At the HSE06, with a core hole level, orthorhombic InNb₃O₉ (Pmc2₁) shows a HSE06 site-to-site O 1s BE range (max − min) of 0.66 eV.
At the HSE06, with a core hole level, Ruddlesden–Popper Sr3Ti2O7 (I4/mmm) shows a HSE06 site-to-site O 1s BE range (max − min) of 0.44 eV.